Calculated properties

zinc blende boron nitride, vacancy–magnesium complex (v_N–Mg_B), charge -1, spin 1/2, about Cs symmetry, nucleus: B with 3 N at 1.54 to 1.55 Å, with the most spin / HSE06 (remark: in a test radical the isotropic part was over 25% off the all-electron value) / smallest-magnitude principal value of the ¹¹B hyperfine tensor: 209 MHz / principal ¹¹B hyperfine coupling constant with the second-largest absolute value: 211 MHz / largest-magnitude principal value of A(¹¹B): 327 MHz / core-polarization correction to the ¹¹B Fermi-contact hyperfine coupling: -51.1 MHz
zinc-blende ZnSe (F-43m), Si on Zn's site, charge +2, no free-carrier scattering / HSE06 (partly with r²SCAN force constants) + T-matrix and Boltzmann transport (remark: the same calculation in r2SCAN missed its lab check on dopants that give free carriers; the defect's scattering is probably a little low) / phononic thermal conductivity at 300 K with 1 × 10¹⁷ defects per cubic centimeter: 17.5 W/(m K) / lattice thermal conductivity at 300 K for a defect concentration of 1 × 10¹⁸ cm⁻³: 17.4 W/(m K) / κ_L at 300 K with 1 × 10¹⁹ defects/cm³: 16.7 W/(m K) / k_ph (300 K, defect conc. 1e20 cm⁻³): 12.7 W/(m K) / lattice part of the thermal conductivity at 300 K with 1 × 10²¹ defects per cm³: 6.67 W/(m K)
amorphous 3:1:1 indium-gallium-zinc oxide, O atom (bonded to 2 In and 1 Ga; to 3 In and 1 Ga without the defect; 3.41 Å from the defect) at an O vacancy holding one H (charge -1; as H on metal; the missing O was bonded to 4 In; nearest metals In at 2.2 Å, In at 2.3 Å, In at 2.5 Å, In at 2.6 Å and Ga at 3.5 Å) / LAK on r²SCAN geometries (remark: such values missed their lab check; a learned potential made the glass; it may ionize in a larger cell; metals trap two of the electrons, and in HSE06 such forms are almost never as stable as charge +1) / ¹⁷O quadrupole coupling C_Q (eQV_zz/h): 3.04 MHz
monoclinic-phase HfO₂(1̄11) with no adsorbates, reaction SiMe3Cl → SiMe3* + Cl* (dissociative adsorption), 1.31 nm² supercell / r²SCAN+rVV10 (remark: this method missed its lab check on barriers; a lower path may exist; the product has a lower form) / reverse barrier height E_b,rev: 1.81 eV
RhSi (rhodium monosilicide) (Pnma), isolated 0.93 nm thick (010) slab, 6-atomic-layer-thick film / r2SCAN / relaxed interlayer spacing d_1,2 (layers numbered from the top): 1.367 Å / relaxed interlayer spacing d_2,3 (layers numbered from the top): 1.608 Å / relaxed interlayer spacing d_3,4 (layers numbered from the top): 1.515 Å
a 3-atom Ni cluster on bare RuO2(110), lowest form found, unreacted with the surface / PBEsol (remark: the same calculation in r2SCAN+rVV10 missed its lab check; includes a change of the slab's own moment; rests on an intact structure that is metastable against reacting with the surface; the slab's magnetism may be an artefact) / cluster binding energy per atom vs. separated adatoms on the surface (positive = bound): 0.53 eV / ΔE for detaching one adatom to infinite separation on the surface: 0.90 eV
amorphous In-Zn oxide (In:Zn = 1:1), O atom (bonded to 2 In and 2 Zn; 3.31 Å from the defect) at an O vacancy (charge +2; the missing O was bonded to 4 In; nearest metals In at 2.6 Å, In at 2.7 Å, In at 2.7 Å, In at 2.8 Å and Zn at 3.4 Å) / LAK on r²SCAN geometries (remark: such values missed their lab check; a learned potential made the glass; includes a lasting rearrangement of the glass) / ¹⁷O quadrupole coupling C_Q (eQV_zz/h): 0.87 MHz
AlN(0001) slab with three F adatoms per four first-layer Al atoms, S atom (bonded to 2 H, and to Al of the surface; donating 2 H bonds to F) of intact adsorbed H2S, surface coverage 1.00 nm⁻² / PBEsol ΔSCF on r²SCAN+rVV10 geometries (remark: not checked against measurements; the slab has an unscreened polarization field; a bond of the surface opens) / S 2p3/2 chemical shift referenced to the sulfur atom bonded to 2 H in the free H₂S molecule: -0.14 eV